## additional O adatom on Rh(111) already carrying 6.0 O atoms/nm², cell cross-section 1.01 nm^2
rev-vdW-DF2 results
q_Bader(ads): -0.69 e
ΔΦ_ads: 0.10 eV
highest unscaled harmonic adsorbate frequency ω_max: 510 cm⁻¹

## loss of one O atom from adsorbed HCO to the Cu(111) surface, leaving CH* and O*
harmonic transition-state theory on optB88-vdW//rev-vdW-DF2 results
remark: the same calculation in rev-vdW-DF2 missed its lab check on barriers
lg(k_fwd/s⁻¹) at 200 °C: -3.9
lg(k_fwd/s⁻¹) at 300 °C: -1.1
lg(k_fwd/s⁻¹) at 400 °C: 0.8
log10(k_rev/s⁻¹) at 300 °C, per site at unit coverages: 5.3

## alpha-Al₂O₃ (space group R-3c, #167), C substitutional on Al adjacent to a H interstitial (C_Al–Hᵢ), charge +1, spin 1/2, about C1 symmetry, nucleus: Al with 6 O at 1.82 to 2.22 Å, 3.23 Å from the atom with the most spin
PBEsol on HSE06 geometries results
remark: this charge is never the stable one; the isotropic part lacks core polarization
a_iso(²⁷Al): 18.1 MHz
axial hyperfine coupling constant b of ²⁷Al with A∥ = a + 2b: 1.43 MHz

## bare Ge(100), with buckled dimers (p(2×2)), C atom (in CH3; bonded to 3 H, and to Ge of the surface) of reacted GaMe3 (split into C2H6Ga (on Ge) and CH3 (on Ge)), coverage 0.78 per nm²
HSE06 ΔSCF on r²SCAN+rVV10 geometries results
remark: its lab check passed, but had no case like this; other products may be lower
C 1s core-level binding energy (CLBE, from the surface's pre-adsorption vacuum level, aligned to one measured peak): 288.57 eV